Calculated properties

a mean-field microkinetic model on rev-vdW-DF2 (worse than guessing on published processes) predicts that thermal ALD of Ni2Si on Ni-terminated δ-Ni2Si(100) (axes b < a < c) from NiCp(NO), then SiH2Cl2 (doses: 10 Pa for 2 s then 100 Pa for 10 s, with 5 s purges) (remark: this model missed its lab check; the precursor already loosens a ligand as it lands; the model has no sink for the precursor's carbon, so any that stays limits growth; some by-products' volatility is assumed; self-limited growth, off the film's composition, with solid SiC favoured) has a net Ni growth per cycle (200 °C) of 6.4 atoms/nm², a net Si growth per cycle (200 °C) of 12 atoms/nm², a net Ni growth per cycle (300 °C) of 4.7 atoms/nm² and a net Si growth per cycle (300 °C) of 9.1 atoms/nm².